We ran r2SCAN+rVV10 on the reaction Ru(C6H6)(chd) → Ru(C6H6)* + chd (Ru(C6H6)(chd) = (benzene)(1,3-cyclohexadiene)ruthenium) on a-TiO2 with an OH site density of 4.1 sites/nm² (in-plane cell area 1.46 nm²) (remark: not checked against measurements; its electronic state is in doubt; one patch of a glass that a learned potential made; other bonds change too) and found that its reaction energy (from the separated reactants to the separated products) is 1.38 eV.
We ran CCSD(T)//PBE0-D3(BJ) on the gas-phase reaction GaH2(OMe) → GaH + MeOH (remark: not checked against measurements) and found that its reaction enthalpy at 298 K is 123.5 kJ/mol.
We ran r2SCAN ΔSCF on a Hf atom (bonded to 8 O at 2.07 to 2.42 Å; 3.3 Å into the amorphous HfO2 from the electrode's outer plane) in a stack of amorphous HfO2 layer between (001)-oriented TiN electrodes with an additional 5.2 oxygen atoms per square nanometre (remark: atoms' shifts narrowly missed their lab check; one small model of the interface; the stack has a lower, rebuilt form; the shift's zero is unsure by a few tenths of an eV; the frozen core made Hf's shifts 21% too large in test molecules) and found that its core-level Hf 4f binding-energy shift (relative to the mean line 3 to 5.5 Å from the metal in the amorphous HfO2) is 0.61 eV.
We ran HSE06 on r2SCAN geometries on an O atom (neighbours Ga at 1.88 Å (which has 4 O), Zn at 1.92 Å (4 O), Ga at 1.94 Å (4 O), Ga at 2.34 Å (5 O); 2.44 Å from the defect) at an O vacancy holding two H (charge +1; as two H on metals; the missing O was bonded to 2 In and 2 Zn; nearest metals In at 2.0 Å, In at 2.2 Å, Zn at 2.2 Å, Zn at 2.3 Å and Ga at 3.4 Å) in low-density non-crystalline InGaZnO4 (mass density 5.24 g/cm³) (remark: a learned potential made the glass; this form is never the stable one in HSE06) and found that its net s spin on the atom (in its PAW sphere) is 0.003 electrons and its net p spin on the atom (in its PAW sphere) is 0.088 electrons.
We ran RPBE//r2SCAN+rVV10 on the removal of one surface atom as SiCl4(g) on Si(111), with one Cl on each top Si atom, after adsorbing 10.4 Cl per nm² (1.15 nm² cell) (remark: not checked against measurements; a rebuilt layer, which a real surface needn't reach; an upper bound) and found that its removal energy (at the easiest site found, with any ligands taken from the surface) is 2.22 eV.
When the polar Pca2₁ phase of Hf0.5Zr0.5O2 with 6.25 cat.% Sb and compensating vacancies on 1.56% of O sites (zero external stress, one Hf15Zr15Sb2O63 SQS supercell, one domain, index 1 for the long axis and 3 for the polar axis, pointing along P relative to fluorite) is calculated with HSE06 (remark: not checked against measurements), the elastic constant C44 is 89 GPa, the elastic constant C55 is 80 GPa and the elastic constant C66 is 114 GPa.
We ran DD-RSH-CAM on Ag at the B position (Ag(B)) in hexagonal BN (remark: this charge state isn't settled) and found that its distance from the Ag atom to its nearest neighbour, N (charge -2) is 2.16 Å and its displacement of the Ag atom from the lattice site (charge -2) is 1.09 Å.
We ran PBE0-D3(BJ) on gaseous Hf(NMe2)4(NHMe2) and found that its shortest Hf-N distance (centre to ligand) is 2.055 Å, its longest Hf-N distance (centre to ligand) is 2.528 Å, its intrinsic atomic orbital charge on the central Hf is 1.36 e and its Bader charge on the central Hf is 2.49 e.